DFT results

[r2SCAN] YAuIn (P-62m), (10-10) surface, 13.2 Å film: electron work function = 3.5 eV
[PBEsol] Ga2Ni2Ca(100) (I4/mmm, No. 139), 4.1 Å film: electron work function = 3.0 eV
[rVV10] ordered ZrSe0.75Te1.25 (Pm, No. 6): D(E) averaged from about 0.4 eV below to about 0.4 eV above EF = 0.311 states/eV per atom, shear modulus (VRH average) = 18.98 GPa, VRH Young's modulus = 47.01 GPa, Poisson's ratio νH in the Hill approximation = 0.238
[r2SCAN] UNaKCsCl6 (F-43m, No. 216): E_f = -2.2 eV/atom
[r2SCAN+rVV10] Au4PdY (R3m, No. 160), Cd_{Au} center (6-fold site), 25% Cd: D(E) averaged from about 0.4 eV below to about 0.4 eV above EF = 0.402 states/eV per atom
[PBEsol] CoAlSi (P21/m), neutral Si-on-Co antisite, 36-atom cell, from the pure elements: formation energy = 2.2 eV
[PET-OMat-S (machine-learned potential)] NiNbTi(010) (Ima2, No. 46), 12.1 Å film: specific surface energy = 2.1 J/m²
[HSE06] Co4Zr3Ge4 (Immm, No. 71): atomic volume = 15 Å³ per atom
[HSE06] Co2AlSi2 (P-3m1), Mo substituting for Co, 1 in 12: D(E) averaged from about 0.4 eV below to about 0.4 eV above EF = 0.261 states/eV per atom
[DD-r2SCANH] CuK4RbO2Se (P4/mmm, No. 123), Cs_{Rb} center, 1 in 4: computed E_LUMO − E_HOMO = 3.923 eV
[PBEsol] ordered K2.5Li0.5As (R-3m, No. 166): electron effective mass = 0.13 m0
[TM] AgCs5Br4(110) (I4/mmm, No. 139), 14.5 Å film (remark: doubtful: it includes the strain energy of another functional's geometry): specific surface energy = 0.1 J/m²
[PBEsol] Ag3GaBi3S8 (R-3m), neutral Ga-on-Ag antisite, 30-atom cell, from the pure elements: formation energy = -1.0 eV
[r2SCAN] InGaS2 (C2/c), (100) surface, 11.7 Å film: ionization potential (IP) = 5.1 eV
[rev-vdW-DF2] Pd25Zn2Ta9 (Cm, No. 8), close pair (remark: doubtful: it includes the strain energy of another functional's geometry): defect pairing energy (negative when pairing is favourable) = 0.455 eV
[r2SCAN] CrCuBaAs2 (I-4m2, No. 119), neutral V_{Cr} center, 25-atom cell: average outward displacement of the defect's nearest neighbors = 0.027 angstrom, largest host-atom relaxation distance = 0.148 angstrom
[LDA] Cr2MoZrC2 (P4mm, No. 99): D(E) averaged from about 0.4 eV below to about 0.4 eV above EF = 0.639 states/eV per atom
[AM05] CuSr2Ba2 (P4/mmm, No. 123): D(E) averaged from about 0.4 eV below to about 0.4 eV above EF = 0.950 states/eV per atom
[HSE06] HfTlS2Cl(010) (P21/m, No. 11), 12.8 Å film: ionization potential (IP) = 6.1 eV
[PBEsol] Nb3Mo (P4/mmm), neutral Mo vacancy, 32-atom cell: D(E) averaged from about 0.4 eV below to about 0.4 eV above EF = 1.118 states/eV per atom
[PBEsol] IrNbTaTi(110) (F-43m, No. 216), 13.4 Å film: electron work function = 4.5 eV
[HSE06] Pd5Pt2Fe2(010) (C2/m, No. 12), 3.8 Å film: computed energy gap = 0.0 eV
[HSE06] ordered In0.5Ga0.5Cu (P4/mmm, No. 123) (remark: doubtful: it includes the strain energy of another functional's geometry): E_mix (ref. In3Ga and Cu3Ga, both Pm-3m) = 104.8 meV/atom
[HSE06] Li3As(0001) (P63/mmc, No. 194), 11.7 Å film: electron affinity = 1.6 eV
[PBEsol] W3TeO12 (R-3, No. 148): harmonic mean of the directional hole effective masses = 4.857 m0, median optical transition energy E_med = 4.244 eV, E_mix (ref. TeO3 and WO3, both R-3c) = 3.115 meV/atom
[r2SCAN] LaFeCoB2 (I-4m2): unit-cell edge length a = 3.654 angstrom, lattice parameter c = 10.04 angstrom
[optB88-vdW] ReTl2Cl2Br4(001) (C2/m, No. 12), 5.9 Å film (remark: not the ground state; doubtful: it includes the strain energy of another functional's geometry): specific surface energy = 0.2 J/m²
[MACE-MPA-0 (machine-learned potential)] KLi2As (Pmmn): atomic volume = 24 Å³ per atom
[r2SCAN] Al2Zn3Cu4(10-10) (P-3m1, No. 164), 14.3 Å film (remark: doubtful: the cells may differ in a second way, such as a distortion that only some of them made, so their differences needn't come from the stated change): electron work function = 4.4 eV
[r2SCAN] V4CP2N (P-3m1, No. 164), neutral v_{N} center, 32-atom cell: average outward displacement of the defect's nearest neighbors = 0.065 angstrom, largest host-atom relaxation distance = 0.067 angstrom
[r2SCAN] Nb8In (I4/mmm), (100) surface, 4.9 Å film: specific surface energy = 2.7 J/m²
[GAM] W (Pm-3n, No. 223), Zr_{W} center (12-fold site), 1 in 32 (remark: doubtful: it includes the strain energy of another functional's geometry): substitutional energy = 1.6 eV